First-principles data

With GGA-PBEsol, we obtain for In₃Ga₂P₃As₂ (R3m) a lowest ω_opt(Γ) (< 0 if imaginary) of 35.86 cm^-1.
With DFT-LDA, we obtain for the (110) surface plane of LaAlGe (I4₁md) (6.0 Å film) a surface energy σ of 1.2 J/m².
Calculations on the (112̄0) surface plane of LaLuO₃ (P3m1) (7.5 Å film) with HSE06@PBE yield a CBM depth below vacuum of 1.1 eV.
With DFT-LDA, we obtain for the (100) surface plane of ordered Hg₀.₈Zn₀.₂Te (Imm2) (9.0 Å film) a VBM depth below vacuum of 5.1 eV.
With mBJ, we obtain for MoRe2Se4 (P1) a calculated largest eigenvalue gap in the neighborhood of the Fermi level of 1.278 eV and a calculated occupied-unoccupied gap of 1.278 eV.
With GGA-PBEsol, we obtain for the neutral point defect v(Si) in Hf₃Si₃N₈ (R3) (28-atom cell, from the pure elements) (remark: doubtful: it includes the strain energy of another functional's geometry) an E_f of 7.5 eV.
Calculations on the point defect As(P) in InP₃ (R3̄m) (8.33% As) with GGA-PBE (remark: doubtful) yield a DOS within ~0.4 eV of E_F of 0.147 states/eV per atom.
Calculations on 1T-TiSe2 (P-3m1) with DFT-LDA (remark: doubtful: it includes the strain energy of another functional's geometry) yield an enthalpy of formation of -1.1 eV/atom.
Calculations on In₂Ga₃PAs₄ (R3m) with r²SCAN yield an enthalpy of formation of -0.4 eV/atom.
Calculations on a 2D slab of ZnCoBr₄ with MS2 yield a CBM depth below vacuum of 4.9 eV.
With GGA-PBE, we obtain for Cr₂MoB₁₂ (Immm) (remark: doubtful: it includes the strain energy of another functional's geometry) an enthalpy of formation of -0.2 eV/atom.
Calculations on the (100) surface plane of Al₂NP (P4̄m2) (5.3 Å film) with r²SCAN yield a CBM depth below vacuum of 4.2 eV.
With PW91, we obtain for In₂GaAlS₆ (R3) a calculated electronic band gap of 0.7 eV.
Calculations on the (010) surface of WMo4C5 (Amm2) (21.7 Å film) with r²SCAN (remark: doubtful: it includes the strain energy of another functional's geometry) yield a surface energy σ of 3.6 J/m².
With r²SCAN, we obtain for the point defect Y(Ca) in anhydrite (CaSO₄) (Cmcm) (1 in 8) (remark: doubtful) a maximum local spin moment of 0.381 μB.
With rVV10, we obtain for W2Co3Ir (R-3m) (remark: doubtful: it includes the strain energy of another functional's geometry) an enthalpy of formation of 0.1 eV/atom.
Calculations on the point defect Nb(Sn) in SnGeSiN₄ (Cc) (1 in 4) with TPSS yield a net spin magnetization integrated over the cell of 0.926 μB and a maximum local spin moment of 0.533 μB.
Calculations on the point defect Fe(Pb) in PbCdTe₂ (R3̄m) (1 in 7) with DFT-LDA yield an energy of substitution of 2.1 eV.
With r2SCAN+rVV10, we obtain for Sb substituting for W (next to 4 Se, 2 Te and 2 W) in W3MoSe4Te4 (Pm) (1 in 6) an energy of substitution of 2.5 eV.
With PBE0@PBE, we obtain for the (110) surface plane of ZnO (F4̄3m) (8.2 Å film) a VBM depth below vacuum of 7.9 eV. In the lab, ZnO (P63mc) shows an ionisation energy of 7.7 eV (hole-blocking layer, quoted as HOMO level).
With r²SCAN, we obtain for the (001) surface plane of α-cristobalite-like CO₂ (12.7 Å film) a surface energy σ of -0.5 J/m².
With GGA-PBE, we obtain for Ti₃NiO₆ (R3) an enthalpy of formation of -2.5 eV/atom.
With GGA-PBE, we obtain for a 2D slab of 1T-PtSSe (5 layers) a vacuum work function of 4.4 eV.
With PW91, we obtain for Lu₂Si₄TaNbO₁₆ (P4̄m2) a calculated electronic band gap of 2.8 eV.
With GGA-PBE, we obtain for TaMoN₂ (P3̄m1) a compression modulus of 336 GPa.
With GGA-PBEsol, we obtain for the (101̄0) surface plane of Ag₃In (P3̄m1) (5.2 Å film) (remark: doubtful) a DOS within ~0.2 eV of E_F of 0.348 states/eV per atom.
With GGA-PBE, we obtain for NaInOS (Pmm2) a length of lattice vector a of 3.600 angstrom, a b of 3.954 angstrom and a c lattice constant of 5.989 angstrom.
Calculations on the (010) surface plane of TiTaSi₄ (Amm2) (7.1 Å film) with BLYP yield a calculated electronic band gap of 0.0 eV.
Calculations on Pb₄Si₄C₅Ge₃ (Pm) with r²SCAN yield a calculated electronic band gap of 0.0 eV.
Calculations on the (110) surface plane of zinc-blende Si₀.₅Ge₀.₅ (F4̄3m) (11.8 Å film, hydrogen-capped) with GGA-PBEsol yield a CBM depth below vacuum of 3.6 eV.
Calculations on the (100) surface plane of WRuN (P4/nmm) (4.2 Å film) with r²SCAN yield a calculated electronic band gap of 0.0 eV.
Calculations on HgZnTeSe (P3m1) with Stillinger-Weber (force field) yield a mean atomic volume of 28 Å^3/atom.